Formula & Case & Theory & Remark & Result \\
\hline
BH adlayer on the Ni(111) surface & 0.85 nm² cell & rev-vdW-DF2 & lies above a mixture of thinner and denser layers in rev-vdW-DF2 & work function for an areal density of 16.5 adsorbates per nm² 5.29 eV; average net Bader charge on each adsorbate at 16.5 nm^-2 0.15 e \\
bare Mo(110) & full inhibitor layer of diethyl sulfide (bound by Et2S → C2H5S* + C2H5*), 1.54 nm² cell, 2.6 molecules per nm² & r²SCAN+rVV10 & - & E$_{vac}$ − E$_{F}$ 2.65 eV \\